Simulation summary

Within r²SCAN, rhombohedral PbHfS3 (#148) is found to have a median ħω of optical transitions of 4.307 eV. Within PBEsol, rhombohedral Ga2Al2P3Sb (#160) is found to have a GH of 38.39 GPa, a Young's modulus (Voigt–Reuss–Hill average) of 97.65 GPa, an elastic stiffness coefficient c11 of 125.0 GPa, an elastic stiffness coefficient c12 of 46.22 GPa, an elastic stiffness coefficient c13 of 37.90 GPa and an elastic stiffness coefficient c33 of 149.1 GPa. Within r²SCAN, SrNiCuSi (P63mc) (-0.8% uniaxial strain along [11-20]) is found to have a calculated band gap Eg of 0.00 eV. Within r²SCAN, Gd3HfO (P-4m2) is found to have a magnetic moment of 0.00 μ_B/atom. W3ZrS6Te2 (Imm2) (-1% uniaxial strain along [001]) was studied in HSE06+D3(BJ), where its V/N equals 19.2 Å3/atom. Within HSE06, tetragonal Pb2Lu2O5 (#123) (constrained to the Ba2Lu2O5 lattice) is found to have an elastic stiffness coefficient c44 of 22.13 GPa. Within PET-OMat-S (machine-learned potential), orthorhombic NbVN2 (#43) is found to have a GH of 219.6 GPa, a Young's modulus (Voigt–Reuss–Hill average) of 536.8 GPa, a max. Γ phonon freq. (computed cell) of 707.8 cm-1, an energy relative to the ordered Imm2 structure of 7.302 meV per atom, a Poisson's ratio (Hill) of 0.222 and a longitudinal sound velocity vl (polycrystalline) of 9.255 km/s. Within HSEsol, tetragonal FeCo2Ni9 (#123) (under 8 GPa pressure) is found to have a magnetic moment of 1.18 μ_B/atom. monoclinic C9H14Br6N2O4 (#4) (constrained to the C9H14Cl6N2O4 lattice) was studied in rVV10, where its calculated minimum direct band gap equals 2.754 eV. Within PBEsol, Zr6GaN (R-3) is found to have a formation energy from the elements of -0.62 eV atom⁻¹. Within r²SCAN, orthorhombic NbW3Mo (#42) (under uniaxial strain of +1% in the [010] direction) is found to have a V/N of 16.3 Å3/atom. tetragonal Cu9In2Ge (#123) (under biaxial strain of -1% in the (110) plane) was studied in PBEsol, where its density of electronic states g(E) within roughly 0.4 eV on either side of the Fermi level equals 0.303 states/eV per atom, its E_strain equals 2.179 meV per atom and its average in-plane stress (tensile positive) equals -2.430 GPa. Within rVV10, CTe14 (R-3m) (remark: doubtful) is found to have a harmonic average of the effective mass of holes over crystal directions of 1.101 m_e. orthorhombic Ga5NSb4 (#44) was studied in revTPSS, where its density of electronic states g(E) within roughly 0.2 eV on either side of the Fermi level equals 0.082 states/eV per atom. Within LDA, cubic RuNiPtAl (#216) (remark: doubtful: it includes the strain energy of another functional's geometry) is found to have a formation energy from the elements of -0.18 eV atom⁻¹. Within PBEsol, tetragonal Sc5NiAg4 (#123) is found to have a min. optical phonon freq. at Γ (imag. as negative) of 48.10 cm-1. CuCNSe (P63mc) was studied in SevenNet-0 (machine-learned potential), where its min. optical phonon freq. at Γ (imag. as negative) equals 20.62 cm-1. Within HSE06, monoclinic AuZnI3 (#12) (remark: doubtful: the cell's symmetry or starting geometry may have kept it from a lower structure) is found to have a calculated minimum direct band gap of 1.859 eV and a median ħω of optical transitions of 6.184 eV. Within vdW-DF-C09, tetragonal AgScF4 (#123) is found to have a me* of 0.60 m_e. Within PBEsol, orthorhombic W3CrB4 (#44) is found to have a formation energy from the elements of -0.45 eV atom⁻¹. monoclinic Ba3IrO6 (#12) (under biaxial strain of -2.4% in the (010) plane) was studied in r²SCAN, where its average in-plane stress (tensile positive) equals -4.206 GPa. Within PBEsol, orthorhombic ordered Mg1.5Zn0.5Au (#65) is found to have a formation energy from the elements of -0.45 eV atom⁻¹. Na2AuGaF6 (C2/m) (+1% biaxial strain in the (100) plane) was studied in HSE06 (remark: doubtful), where its harmonic average of the effective mass of holes over crystal directions equals 6.197 m_e. Within AM05, orthorhombic Cu3Co4Ni5 (#25) is found to have a density of electronic states g(E) within roughly 0.4 eV on either side of the Fermi level of 1.365 states/eV per atom, a spin polarization near the Fermi level of -64.71 % and a largest local spin magnetic moment μ_spin of 1.673 μB.